HSE06 ΔSCF on r2SCAN+rVV10 geometries gives a surface In atom (bonded to 5 O; 1.4 Å below the adsorbate-free surface's top heavy atom) beside reacted HCl (split into Cl (on In) and H (on O)) on hydroxylated bixbyite In₂O₃(111) surface with 3.4 bridging OH groups per nm² (adsorbed at an areal density of 0.56/nm²) (remark: its lab check passed, but had no case like this; its calibration, in a metal, may not carry over; other products may be lower) a core-level In 3d5/2 binding energy (from the vacuum level of the adsorbate-free surface, calibrated to one measured line) of 448.61 eV. r2SCAN ΔSCF on r2SCAN+rVV10 geometries gives a surface In atom (bonded to 3 P, and to N of the adsorbate; 0.4 Å below the adsorbate-free surface's top heavy atom) beside intact adsorbed pyridine on bare InP (110) substrate (adsorbed at an areal density of 0.68/nm²) (remark: its lab check passed, but had no case like this; its calibration, in a metal, may not carry over) a core-level In 3d5/2 binding energy (from the vacuum level of the adsorbate-free surface, calibrated to one measured line) of 449.23 eV.